| Formula | Symmetry | Method | Result |
|---|---|---|---|
| ordered Sc<sub>7</sub>Hf<sub>0.5</sub>Zr<sub>0.5</sub> | Amm2 | DFT (r2SCAN) | ω<sub>p</sub> 2.12 eV; Fermi-surface rms average of v<sub>F</sub> 2.24 ×10⁵ m/s; electrical resistivity times electron MFP 26.8 ×10⁻¹⁶ Ω m²; lowest plasma frequency ω<sub>p</sub> 1.98 eV; highest plasma frequency ω<sub>p</sub> in any direction 2.23 eV; product of resistivity and electron mean free path along the most favourable axis 24.6 ×10⁻¹⁶ Ω m² |
| Y3Ag2In9 | Immm | DFT (r2SCAN) | ω<sub>p</sub> 3.72 eV; Fermi-surface rms average of v<sub>F</sub> 5.63 ×10⁵ m/s; electrical resistivity times electron MFP 21.8 ×10⁻¹⁶ Ω m²; lowest plasma frequency ω<sub>p</sub> 2.94 eV; highest plasma frequency ω<sub>p</sub> in any direction 4.14 eV; product of resistivity and electron mean free path along the most favourable axis 17.4 ×10⁻¹⁶ Ω m² |
| ordered Ba<sub>0.5</sub>Ca<sub>0.5</sub>Pt<sub>2</sub> | F-43m | DFT (r2SCAN) | ω<sub>p</sub> 4.16 eV; Fermi-surface rms average of v<sub>F</sub> 4.12 ×10⁵ m/s; electrical resistivity times electron MFP 13.3 ×10⁻¹⁶ Ω m² |
| Ge4 La2 Mn1 Rh3 | P-4m2 | DFT (r2SCAN) | ω<sub>p</sub> 2.84 eV; Fermi-surface rms average of v<sub>F</sub> 3.13 ×10⁵ m/s; electrical resistivity times electron MFP 21.7 ×10⁻¹⁶ Ω m²; lowest plasma frequency ω<sub>p</sub> 1.39 eV; highest plasma frequency ω<sub>p</sub> in any direction 3.34 eV; product of resistivity and electron mean free path along the most favourable axis 16.3 ×10⁻¹⁶ Ω m² |
| La5 Se4 Zn1 | I4/m | r2SCAN+rVV10 | ω<sub>p</sub> 2.20 eV; Fermi-surface rms average of v<sub>F</sub> 3.29 ×10⁵ m/s; electrical resistivity times electron MFP 37.1 ×10⁻¹⁶ Ω m²; lowest plasma frequency ω<sub>p</sub> 2.10 eV; highest plasma frequency ω<sub>p</sub> in any direction 2.25 eV; product of resistivity and electron mean free path along the most favourable axis 34.4 ×10⁻¹⁶ Ω m² |
| Ca3 In12 Zn1 | P4/mmm | DFT (r2SCAN) | ω<sub>p</sub> 5.84 eV; Fermi-surface rms average of v<sub>F</sub> 8.90 ×10⁵ m/s; electrical resistivity times electron MFP 13.7 ×10⁻¹⁶ Ω m²; lowest plasma frequency ω<sub>p</sub> 4.41 eV; highest plasma frequency ω<sub>p</sub> in any direction 6.43 eV; product of resistivity and electron mean free path along the most favourable axis 11.6 ×10⁻¹⁶ Ω m² |
| La2 Ni3 Pd1 Sn4 | P-4m2 | DFT (r2SCAN) | ω<sub>p</sub> 4.28 eV; Fermi-surface rms average of v<sub>F</sub> 4.95 ×10⁵ m/s; electrical resistivity times electron MFP 13.8 ×10⁻¹⁶ Ω m²; lowest plasma frequency ω<sub>p</sub> 3.69 eV; highest plasma frequency ω<sub>p</sub> in any direction 4.54 eV; product of resistivity and electron mean free path along the most favourable axis 12.2 ×10⁻¹⁶ Ω m² |
| BaCaAg2Zn2 | P-3m1 | DFT (r2SCAN) | ω<sub>p</sub> 4.44 eV; Fermi-surface rms average of v<sub>F</sub> 5.60 ×10⁵ m/s; electrical resistivity times electron MFP 16.4 ×10⁻¹⁶ Ω m²; lowest plasma frequency ω<sub>p</sub> 2.30 eV; highest plasma frequency ω<sub>p</sub> in any direction 5.19 eV; product of resistivity and electron mean free path along the most favourable axis 12.6 ×10⁻¹⁶ Ω m² |